monoclinic InAl3Ag4Te8 (C2, No. 5) by DFT (r2SCAN) => formation energy per atom -0.42 eV atom⁻¹
BaSrSi4 (C2221), (110) surface, 20.0 Å film by PET-MAD-S 1.6+D3(BJ) (machine-learned potential) => surface energy σ 0.97 J/m²
YVSi2 (Pmc21), (110) surface, 9.2 Å film by DFT (PBEsol) (remark: doubtful: it includes the strain energy of another functional's geometry) => surface energy σ 1.29 J/m²
trigonal Bi2YLi3 (P-3m1, No. 164), (10-10)-oriented surface, film 16.1 angstroms in thickness by DFT (PBE) => surface energy σ 0.79 J/m²
trigonal Al2Ga2Se3S (P3m1, No. 156), Cl_S (site 1 of 2), 12.5% Cl substitution by PBE+D3(BJ) => unit-cell parameter a 3.712 Å, cell parameter along the c axis 31.92 Å, average of the 3 shortest interatomic distances from the doping site 2.627 Å, relative change in mean atomic volume 0.312 %
monoclinic InScN2 (C2/m, No. 12), V_Sc×, 32-atom supercell by hybrid DFT (HSE06) (remark: doubtful: the moment doesn't fit the electron count, so bands are partly filled on this k-mesh) => calculated largest energy gap near the Fermi level 2.278 eV, calculated E_gap (HOMO-LUMO) 0.000 eV, net magnetic moment of the simulation cell (spin only) 1.253 μB, max. atomic spin moment ms 0.359 μB
rhombohedral lanthanum yttrium oxide (R32, No. 155), (10-10)-oriented surface, film 6.9 angstroms in thickness by r2SCAN+D3(BJ)-ATM => ionisation energy 4.58 eV
tetragonal Al2RhIr (P4/mmm, No. 123), (110)-oriented surface, film 8.4 angstroms in thickness by DFT (PBEsol) => work function Φ 5.04 eV
Zn2SeTe (R3m) by DFT (PBE) => calculated largest energy gap near the Fermi level 0.625 eV, calculated E_gap (HOMO-LUMO) 0.625 eV; vs lab value: ZnSe0.5Te0.5 (alloy, F-43m): band gap 2.3 eV
monoclinic ZnMg3O4 (C2/m, No. 12), V_Mg× (site 1 of 2), 32-atom supercell by PBE+D3 => net magnetic moment of the simulation cell (spin only) 1.991 μB, max. atomic spin moment ms 0.244 μB
tetragonal TiZrHf2O8 (I-42m, No. 121), V_Hf×, 24-atom supercell by PW91 => calculated largest energy gap near the Fermi level 2.892 eV, calculated E_gap (HOMO-LUMO) 0.000 eV
orthorhombic InCd3 (Immm, No. 71), (010)-oriented surface, film 8.3 angstroms in thickness by DFT (PBEsol) => D(E) averaged from about 0.2 eV below to about 0.2 eV above EF 0.349 states/eV per atom
trigonal InGe14Si3 (P31m, No. 157), near configuration by DFT (PBEsol) => calculated E_gap (HOMO-LUMO) 0.000 eV
hexagonal Ti2Zr (P6/mmm, No. 191) by DFT (PBE) => D(E) averaged from about 0.2 eV below to about 0.2 eV above EF 1.075 states/eV per atom, ⟨vF⟩ 2.529 10⁵ m/s
Si5Ge2Sn3 (R3m) by MACE-MPA-0 (machine-learned potential) => formation energy per atom 0.12 eV atom⁻¹
monoclinic Ga5As3Sb2 (Cm, No. 8), V_As× (site 3 of 3), 30-atom supercell, referenced to the pure elements by DFT (r2SCAN) (remark: doubtful) => ΔEf 2.86 eV
orthorhombic SnCuNi2 (Ama2, No. 40), (100)-oriented surface, film 4.2 angstroms in thickness by DFT (PBEsol) => average nearest-neighbor distance 2.481 Å, height difference between the highest and lowest nuclei in the film 2.609 Å, smallest interatomic separation 2.391 Å
monoclinic AlGaIn2N4 (Pm, No. 6), V_N× (next to 1 Ga and 3 In), 32-atom supercell, referenced to the pure elements by DFT (PBE) => ΔEf 1.54 eV
trigonal Si3GeSn2 (P3m1, No. 156) by revPBE => calculated band-gap energy 0.00 eV
rock-salt scandium mononitride, (110)-oriented surface, film 9.5 angstroms in thickness by DFT (PBEsol) => average nearest-neighbor distance 2.106 Å, height difference between the highest and lowest nuclei in the film 7.659 Å, smallest interatomic separation 2.081 Å
trigonal Zn2Ca2S3Se (P3m1, No. 156) by DFT (PBE) => unit-cell parameter a 4.165 Å, cell parameter along the c axis 13.98 Å, mass density 3.053 g/cm3, average nearest-neighbor distance 2.512 Å, smallest interatomic separation 2.348 Å
CoAuSi4 (R-3m), (11-20) surface, 5.9 Å film by DFT (PBE) => D(E) averaged from about 0.2 eV below to about 0.2 eV above EF 0.451 states/eV per atom
monoclinic gallium(III) phosphide (C2/m, No. 12), P_i×, 36-atom supercell at -1% (11-20) epitaxial strain by hybrid DFT (HSE06) (remark: doubtful) => net magnetic moment of the simulation cell (spin only) 0.500 μB, max. atomic spin moment ms 0.064 μB
alpha-quartz SiO2 (P3221), (0001) surface, 9.1 Å film by hybrid DFT (HSE06) => ionisation energy 9.55 eV; vs lab value: SiO2 (amorphous): ionisation energy 9.4 eV